According to HSE, Lu4ScGaAl2O12 (space group R3, rhombohedral) (remark: doubtful: it includes the strain energy of another functional's geometry) has a ΔE_mix vs. R3 Lu2GaAlO6 and R3 Lu2ScAlO6 of 2.776 meV per atom.